Calculated properties

## tetragonal strontium titanium trioxide, Hg_Ti defect, net spin 1 μB at charge -1 and 0 μB at charge -2
hybrid DFT (HSE06) results
remark: one charge is never the lowest (negative U); depends on the cell's size; may include a distortion of the host itself
trap level E_t − E_v (1-/2-): 0.98 eV
trap depth E_c − E_t (1-/2-): 2.37 eV

## diamond-cubic Ge (Fd-3m), Bi on Ge's site next to C on Ge's site, net spin 0 μB at charge +1 and 1 μB at charge 0
DD-r2SCAN results
trap level E_t − E_v (1+/0): 0.34 eV
donor ionization energy (1+/0): 0.36 eV

## wurtzite aluminium nitride (#186), C_Al defect, net spin 1 μB at charge -2 and 0 μB at charge -3, in a metastable form at charge -3
DD-r2SCAN results
remark: it has rearranged away from the named sites; one charge is never the lowest (negative U)
trap level E_t − E_v (2-/3-): 5.69 eV
trap depth E_c − E_t (2-/3-): 0.95 eV

## C (Fd-3m), Pt on C's site, net spin 1 μB at charge +1 and 0 μB at charge 0
DD-r2SCAN results
remark: the spin is unsure
trap level E_t − E_v (1+/0): 2.63 eV
donor ionization energy (1+/0): 2.96 eV

## cubic yttrium sesquioxide, Ni_i defect
r2SCAN with HSE06 band edges results
remark: a lower state may be missing; less sure for a partly filled d or f shell; an unsure finite-size correction; the carriers may be the host's own; a charge may not be stable; the host's gap may be too narrow
trap level E_t − E_v (4+/3+): 0.32 eV
trap depth E_c − E_t (4+/3+): 5.34 eV

## 4H-carborundum, Mg_Si-Va_Si pair, on the quasi-cubic site of Si and the quasi-cubic site of Si, net spin 0 μB at charge 0 and 1 μB at charge -1, in a metastable form at charge 0
HISS results
remark: the same atoms are lower as another defect; may be a broken-symmetry spin state; this method missed its lab check
acceptor ionization energy (0/1-): 0.88 eV
trap depth E_c − E_t (0/1-): 2.81 eV

## hexagonal gallium mononitride, Ta_i defect, net spin 0 μB at charge +3 and 1 μB at charge +2
DD-r2SCAN results
remark: the same atoms are lower as another defect
trap level E_t − E_v (3+/2+): 2.40 eV
trap depth E_c − E_t (3+/2+): 1.29 eV

## cubic gallium monophosphide, Ga_i defect, net spin 1 μB at charge +2 and 0 μB at charge +1, in a metastable form at charge +1
HISS results
remark: this method missed its lab check
trap level E_t − E_v (2+/1+): 0.83 eV
trap depth E_c − E_t (2+/1+): 1.71 eV

## baddeleyite-type hafnium(IV) oxide, Va_O-Va_O pair, on the O site with 4 Hf neighbours at a mean 2.20 Å and the O site with 3 Hf neighbours at a mean 2.08 Å, net spin 0 μB at charge +2 and 1 μB at charge +1, in a metastable form at charge +2
HISS results
remark: the pair isn't bound at some charges; this method missed its lab check
trap level E_t − E_v (2+/1+): 4.23 eV
trap depth E_c − E_t (2+/1+): 2.34 eV

## elemental silicon-I, Si_i defect, net spin 0 μB at charge +2 and 1 μB at charge +1
HISS results
remark: one charge is never the lowest (negative U); this method missed its lab check
trap level E_t − E_v (2+/1+): 0.84 eV
trap depth E_c − E_t (2+/1+): 0.58 eV

## baddeleyite (zirconium(IV) oxide), Tc_Zr defect, net spin 0 μB at charge +3 and 1 μB at charge +2
DFT (r2SCAN) results
remark: the host itself traps this carrier about as well; this method missed its lab check
trap level E_t − E_v (3+/2+): 0.24 eV
trap depth E_c − E_t (3+/2+): 3.91 eV

## rock salt magnesium monoxide, Cr_Mg defect, net spin 2 μB at charge +2 and 3 μB at charge +1
DD-r2SCAN results
trap level E_t − E_v (2+/1+): 1.06 eV
trap depth E_c − E_t (2+/1+): 7.56 eV

## alpha-quartz SiO2 (P3221), N on O's site next to interstitial Li, net spin 1 μB at charge -1 and 0 μB at charge -2, in a metastable form at charge -2
DD-r2SCAN results
remark: one charge is never the lowest (negative U); the pair isn't bound at some charges
trap level E_t − E_v (1-/2-): 9.28 eV
trap depth E_c − E_t (1-/2-): 1.30 eV

## hafnon (hafnium(IV) silicate), Al_Si-B_Si pair, in its lowest form at each charge
HSEsol results
remark: not checked against measurements
acceptor ionization energy (0/1-): 1.33 eV
pressure derivative of the (0/-1) level position above the valence-band maximum: -25 meV/GPa
d[E_C − ε(0/-1)]/dP: 48 meV/GPa

## NH3-for-Se substitution in a suspended 2H-WSe2 monolayer
dielectric-dependent range-separated hybrid r2SCAN results
remark: such values missed their lab check
trap level E_t − E_v (2+/1+): 0.40 eV
trap depth E_c − E_t (2+/1+): 2.18 eV
Fermi-level position of the +2/+1 charge-state transition, with the vacuum level as zero: -5.37 eV

## rhombohedral LaAlO3 (R-3c), Sr on La's site, in its lowest form at each charge
DD-r2SCAN results
remark: not checked against measurements
trap level E_t − E_v (1+/0): 0.50 eV

## B-ditantalum pentoxide (#15), Ge_Ta defect
r2SCAN with HSE06 band edges results
remark: a charge may not be stable; the host's gap is unsure; this method missed its lab check
trap level E_t − E_v (1-/3-): 4.41 eV
trap depth E_c − E_t (1-/3-): 0.33 eV

## theta-aluminum(III) oxide (#12), Hf_Al defect, on the Al site with 6 O neighbours at a mean 1.93 Å, net spin 0 μB at charge +1 and 1 μB at charge 0
HISS results
remark: this method missed its lab check
trap level E_t − E_v (1+/0): 6.45 eV
donor ionization energy (1+/0): 1.38 eV

## ordered Hf0.5Zr0.5O2 (#7), N_O defect, on the O site with 2 Hf + 2 Zr neighbours at a mean 2.19 Å, net spin 1 μB at charge +6 and 0 μB at charge +5
DFT (r2SCAN) results
remark: it has rearranged away from the named sites; one charge is never the lowest (negative U); an unsure charge correction; one charge would lose its carrier to a band; a lower structure may be missing; the host itself traps this carrier about as well; this method missed its lab check
trap level E_t − E_v (6+/5+): -0.55 eV
trap depth E_c − E_t (6+/5+): 5.02 eV

## corundum-type gallium sesquioxide, Se_O defect
hybrid DFT (HSE06) results
remark: the host's gap may be too narrow
trap level E_t − E_v (5+/4+): 1.36 eV
trap depth E_c − E_t (5+/4+): 3.28 eV
trap level E_t − E_v (4+/0): 2.12 eV
trap depth E_c − E_t (4+/0): 2.51 eV

## interstitial Zr inside the layer in free-standing monolayer ZrNCl (β)
r2SCAN+rVV10 results
remark: such values missed their lab check
trap level E_t − E_v (2+/1+): 1.27 eV
trap depth E_c − E_t (2+/1+): 0.92 eV
Fermi-level position of the +2/+1 charge-state transition, with the vacuum level as zero: -5.68 eV

## α-trisilicon tetranitride, Ce_Si defect, on the 6c site with 4 N neighbours at a mean 1.74 Å
G₀W₀@r2SCAN + r2SCAN relaxation energies results
remark: less sure for a partly filled d or f shell; the carriers may be the host's own; a charge may not be stable; the host's gap may be too narrow; a doubtful quasiparticle; not converged with the cell's size; not checked against measurements
trap level E_t − E_v (2+/1+): 0.74 eV

## rutile SnO2 (P42/mnm), Bi on Sn's site, in its lowest form at each charge
DFT (r2SCAN) results
remark: not checked against measurements
trap level E_t − E_v (1+/0): 1.48 eV
pressure derivative of the (+1/0) level position above the valence-band maximum: 38 meV/GPa
d[E_C − ε(+1/0)]/dP: 16 meV/GPa

## rutile (titanium(IV) oxide), substitutional vanadium impurity at the Ti site, net spin 0 μB at charge +1 and 1 μB at charge 0
HISS results
remark: depends on the cell's size; this method missed its lab check
trap level E_t − E_v (1+/0): 1.64 eV
donor ionization energy (1+/0): 2.51 eV

## BiSbTe3 (P2/m), interstitial F, an ordered alloy
DD-RSH-CAM results
remark: an unsure finite-size correction; a lower state may be missing; spin-orbit coupling matters here, and is left out; a charge may not be stable; this method missed its lab check
trap level E_t − E_v (1+/1-): 0.01 eV
trap depth E_c − E_t (1+/1-): 0.46 eV

## cuprite (red copper oxide), Mg_Cu defect, net spin 0 μB at charge +1 and 1 μB at charge 0
DD-r2SCAN results
remark: it has rearranged away from the named sites
trap level E_t − E_v (1+/0): 1.51 eV
donor ionization energy (1+/0): 0.64 eV

## 1T-hafnium(IV) sulfide, Ba_Hf defect
r2SCAN+rVV10 with HSE06 band edges results
remark: not converged with the cell's size; a charge may not be stable; a lower state may be missing
trap level E_t − E_v (1-/2-): 1.60 eV
trap depth E_c − E_t (1-/2-): 0.26 eV

## wurtzite ZnO (P63mc), Si on O's site
DD-RSH-CAM results
remark: an unsure finite-size correction; the host's gap may be too wide
trap level E_t − E_v (6+/4+): 1.58 eV
trap depth E_c − E_t (6+/4+): 2.37 eV

## indium gallium zinc oxide (#10), W_In-Zn_Ga pair, with its cations ordered, on the In site with 6 O neighbours at a mean 2.19 Å, net spin 0 μB at charge +2 and 1 μB at charge +1
DD-r2SCAN results
trap level E_t − E_v (2+/1+): 2.81 eV
trap depth E_c − E_t (2+/1+): 1.27 eV

## interstitial Ga in amorphous Y2O3, mean over cells' lowest sites
r2SCAN+rVV10 on r2SCAN geometries results
remark: not checked against measurements; a learned potential made the glass; a charge between them is left out, as it didn't stay on the guest
trap level E_t − E_v (3+/1+): 2.69 eV

## tritantalum pentanitride (#63), Mn_Ta defect, on the 8f site with 6 N neighbours at a mean 2.09 Å
DD-RSH-CAM results
remark: less sure for a partly filled d or f shell; this method missed its lab check
trap level E_t − E_v (1+/1-): 0.25 eV
trap depth E_c − E_t (1+/1-): 2.06 eV

## ordered AlSb0.125As0.875 (#216), Ge_Sb defect, an ordered alloy
DD-RSH-CAM results
remark: may be too deep; this method missed its lab check
acceptor ionization energy (0/1-): 0.44 eV
trap depth E_c − E_t (0/1-): 1.35 eV